Simulation summary

Q: What does DFT-r2SCAN give for NpCl3 (P63/m)?
A: The total magnetic moment per atom is 1.00 μB/atom.

Q: What does MACE-MPA-0 (machine-learned potential) give for BiP (No. 11) (pressurized to 0.5 GPa) (remark: doubtful)?
A: The enthalpy with the C2/m phase taken as zero is -43.73 meV/atom.

Task: estimate the DFT (LDA) result for alpha-GeS (remark: doubtful: it relaxed to a cell whose proportions differ from the given one's by over 8%).
Answer: energy at which optical absorption first reaches 10 per micrometre 1.524 eV, R at 589 nm 50.27 %, refractive index at a wavelength of 589 nm 5.263, optical constant k at λ = 589 nm 1.762, refractive index at a wavelength of 193 nm 1.271 and optical constant k at λ = 193 nm 2.692
As measured, it has a refractive index of 3.267 (at 589 nm).

Task: estimate the DFT-r2SCAN result for Cr2Ir (No. 63) (+1.5% biaxial strain parallel to (001)).
Answer: d_max from Cr to its first coordination shell 2.898 Å and lattice strain Δd/d0 of the (001) planes -1.316 %

Q: What does r2SCAN+D3(BJ) give for Pt2Se3 (R-3m) (-3% biaxial strain in the (0001) plane)?
A: The volume is 19.9 Å³ per atom.

Task: estimate the PBEsol+D3(BJ) result for CeAsSb (No. 129) (remark: doubtful: the average over energy may be far from the value at the Fermi level itself, and can even change the other way).
Answer: mean density of states in a window of roughly ±0.4 eV centred on EF 1.753 states/eV per atom

Task: estimate the DFT-HSE06 result for MgAgInTe3 (Cm) (on the lattice of MgAgGaTe3).
Answer: calculated direct band gap 1.388 eV

Q: What does DFT-HSE06 give for LaCuZnGe2 (No. 119) (at the lattice parameters of SrCuZnGe2)?
A: The calculated band gap is 0.00 eV.

Q: What does optPBE-vdW give for SiH4 (I-43m) (-1.6% biaxial strain in the (111) plane) (remark: doubtful)?
A: The effective mass of electrons is 0.94 m_e.

Task: estimate the WC result for LaLiCdAs2 (No. 156) (+0.75% biaxial strain parallel to (0001)).
Answer: hole eff. mass (directional harmonic avg.) 0.226 m_e

Task: estimate the DFT-HSE06 result for CdAuF5 (No. 2).
Answer: calculated direct band gap 4.552 eV, modulus of rigidity (Hill average) 11.59 GPa, E_Hill 29.15 GPa, isotropic Poisson ratio (VRH) 0.257, longitudinal sound velocity vl (polycrystalline) 2.546 km s⁻¹ and S-wave velocity of the polycrystalline material 1.456 km s⁻¹

Q: What does r2SCAN+rVV10 give for Ti2ZrSnS8 (No. 10)?
A: The hole eff. mass (directional harmonic avg.) is 0.688 m_e.

Task: estimate the DFT-PBEsol result for MgCu2SiSSe3 (No. 8) (+1.6% biaxial strain parallel to (001)).
Answer: calculated band gap 0.95 eV

Q: What does DFT-PBEsol give for Mg6Co2Ag (P-3m1)?
A: The bulk modulus B0 is 65 GPa.

Task: estimate the HSE06+D3 result for monoclinic benzene (C6H6) (pressurized to 1.5 GPa).
Answer: cell length a 5.400 Å, unit cell dimension b 5.351 Å, c-axis length 7.510 Å, theoretical density 1.273 g/cm3, avg. NN distance rNN 1.081 Å and minimum distance from H to its nearest neighbors 1.081 Å

Task: estimate the DFT (LDA) result for C5H9I4Hg2NO2 (P1).
Answer: effective mass of electrons 0.78 m_e